Computed values

rev-vdW-DF2 run on CH adsorbed on Rh(111) precovered with 4.0 C per nm², 1.01 nm² cell (remark: this method missed its lab check on clean surfaces) finished: formation energy (against CH4(g) and H2(g)) = 0.89 eV, change in adsorption energy from the clean surface (positive if weaker) = 0.30 eV
r²SCAN+rVV10//rev-vdW-DF2 run on O(ads) on Si-precovered, Si-terminated C54-TiSi2(111) (13.2 Si adatoms per nm²), lateral cell area: 1.36 nm² (remark: the same calculation in rev-vdW-DF2 missed its lab check on clean surfaces; the search may have missed a lower arrangement of the layer) finished: formation energy (against H2O(g) and H2(g)) = -0.98 eV, change in adsorption energy from the clean surface (positive if weaker) = 0.14 eV